{"compound": "PbO", "space_group": "Ibam", "system": "(100) surface", "method": "r2SCAN meta-GGA", "ionization energy [eV]": 4.92}
{"compound": "ZrI₂ (zirconium diiodide)", "space_group": "P6₃/mmc", "system": "(0001) surface plane", "method": "r2SCAN+rVV10", "ionization energy [eV]": 3.59}
{"compound": "LuS₂", "space_group": "P4/nmm", "system": "(100) surface plane", "method": "r2SCAN+rVV10", "ionization energy [eV]": 5.59}
{"compound": "SrGe₈O₂", "space_group": "P-3m1", "system": "(10-11) surface plane", "method": "r2SCAN meta-GGA", "ionization energy [eV]": 4.56}
{"compound": "SrB₂O₄ (strontium metaborate)", "space_group": "Pbcn", "system": "(001) surface plane", "method": "r2SCAN meta-GGA", "ionization energy [eV]": 6.18}
{"compound": "ZnBeS₂", "space_group": "Cm", "system": "(010) surface plane", "method": "r2SCAN meta-GGA", "ionization energy [eV]": 6.42}
{"compound": "LiAlSi₅", "space_group": "Cmc2₁", "system": "(110) surface plane", "method": "r2SCAN meta-GGA", "ionization energy [eV]": 3.91}
{"compound": "Ca4Bi2O", "space_group": "I4/mmm", "system": "(001) surface", "method": "r2SCAN meta-GGA", "ionization energy [eV]": 3.72}